Computed values

Rb4Sr2ZrNbO7N in #7 | an estimate of Ce³⁺'s light (r2SCAN+U ΔSCF and a learned potential's force constants) | Ce(III) luminescence Stokes shift (est.): 0.41 eV | estimated FWHM of each of the two Ce³⁺ emission bands at 300 K: 263 meV